| Formula | Case | Theory | Remark | Result |
|---|---|---|---|---|
| 2×1-reconstructed Si(001) with unrebonded SB steps, otherwise H-terminated | reaction GeCl2(g) → GeCl2* (addition to dangling bonds; the Ge atom bridges the two sites) at two neighbouring atoms of a step's edge (bare Si and bare Si), 4.73 nm² cell | r2SCAN+rVV10 | this method missed its lab check on barriers; a spin crossing wasn't calculated; no saddle was found; the barrier from the intact adsorbed state is unknown | ΔE‡ (from the start of the path) 0.00 eV |
| a-SiO2 with a surface OH coverage of 4.1 per nm² | reaction O-H* + Ru(tmm)(CO)3 → O-Ru(CO)3(tmm·H)* (Ru(tmm)(CO)3 = tricarbonyl(trimethylenemethane)ruthenium), 1.45 nm² cell | ωB97M-V//r2SCAN+rVV10 | r2SCAN+rVV10 missed its lab check on barriers; one patch of a glass that a learned potential made; the reference surface relaxed to a lower form; the slab has a lower form | activation barrier relative to the adsorbed state 1.02 eV; energy of the transition state with respect to the separated reactants 0.13 eV |